{"formula": "LiYRhP", "sg": "F-43m", "xc": "r2SCAN50", "computed minimum direct energy gap [eV]": 2.372}
{"formula": "AlGa3Zn2O8", "sg": "R-3m", "xc": "WC", "computed energy band gap [eV]": 2.94}
{"formula": "MgSc2HfO6", "sg": "R3", "xc": "HSE06 hybrid DFT", "remark": "without LO-TO splitting", "highest phonon wavenumber at q = 0 (without LO–TO splitting) [1/cm]": 680}
{"formula": "TiSi2C3", "sg": "P3m1", "case": "-2% [0001] uniaxial strain", "xc": "TPSS", "computed minimum direct energy gap [eV]": 1.322}